{"formula": "diamond (carbon)", "case": "(110) slab, 18.9 Å film, hydrogen-capped", "xc": "vdW-DF2", "electron affinity χ [eV]": 0.8}
{"formula": "Sn2ZrS4Se2", "sg": "P3m1", "case": "neutral S antisite on the Se site (next to 3 Sn), 36-atom cell, from the pure elements", "xc": "PET-OMat-S+D3(BJ) (machine-learned potential)", "E_form [eV]": -0.3}
{"formula": "germanium diselenide", "sg": "P-3m1", "case": "substitutional P impurity at the Se site, 12.5% P", "xc": "rev-vdW-DF2", "unit-cell parameter a [Å]": 3.822, "c lattice constant [Å]": 5.802, "⟨d_NN⟩ (dopant site, 3-fold coordination) [Å]": 2.478, "lattice volume change on a per-atom basis [%]": 1.716}
{"formula": "AlSc3YN5", "sg": "Cm", "xc": "SevenNet-0 (machine-learned potential)", "remark": "doubtful: the cell and its end members may not have kept one structure", "ΔE_mix vs. I4/m YSc4N5 and I4/m YAl4N5 [meV/atom]": 24.45}